Computed values

1. tetragonal CoMoSi in P4/nmm: DFT-HSE06 bulk modulus 267 GPa
2. C6I2N4S2 in P21/c, at 6 GPa: HISS+SOC calculated band gap 0.80 eV
3. orthorhombic RhV in Cmmm, -2.25% axial strain in the [010] direction: DFT-r2SCAN longest distance from V to its first shell of neighbours 2.806 Å, mean transverse strain 0.776 %
4. SrLaN in P4/nmm: DFT-r2SCAN volume 30.7 Å³/atom
5. rhombohedral BeHg₃STe₃ in R3m: SevenNet-0 (machine-learned potential) lowest optical phonon at the zone centre (negative if imaginary) 15.84 cm⁻¹
6. tetragonal Hf₂RuTi in P4/mmm, -1.5% biaxial strain parallel to (001): DFT-r2SCAN (remark: doubtful) energy relative to the unstrained cell 7.410 meV/atom
7. trigonal Ga₆S₃Se₂Te in P3m1, +1% axial strain in the [11̄00] direction: rev-vdW-DF2 energy relative to the unstrained cell 0.566 meV/atom, uniaxial stress, positive in tension 0.827 GPa
8. monoclinic SbSe₄Te in C2/c, +1.5% biaxial strain parallel to (001): r2SCAN+D3(BJ) longest distance from Te to its first shell of neighbours 2.836 Å, strain normal to the (001) plane -1.512 %
9. orthorhombic Ag₂GeO₄Pb in I222, pressure: 12 GPa: mTASK mean electron effective mass 0.68 m_e
10. tetragonal AsEuRu in P4/nmm: rVV10 formation energy -0.66 eV/atom
11. tetragonal Ni₂TaZn in P4/mmm: r2SCAN+rVV10 formation energy -0.22 eV/atom
12. rhombohedral N₃Zr₄ in R3m, +1.6% biaxial strain parallel to (0001), zero out-of-plane strain: LAK (remark: doubtful: the average over energy may be far from the value at the Fermi level itself, and can even change the other way) density of states within about 0.2 eV of the Fermi level 0.658 states/eV per atom
13. triclinic C₃₀H₃₂N₂O₂ in P1̄, pressure: 1 GPa: rVV10 (remark: without LO-TO splitting) highest zone-center phonon frequency 3127 cm-1
14. monoclinic SbTa₅ in P2/m: DFT (LDA) volume 17.6 Å³/atom
15. monoclinic NbSe₃TeZr in Pm: DFT-r2SCAN density of states within about 0.4 eV of the Fermi level 0.492 states/eV per atom
16. monoclinic C₅H₁₁NO₅ in Cc, pressure: 6 GPa: DD-r2SCANH calculated band gap 9.01 eV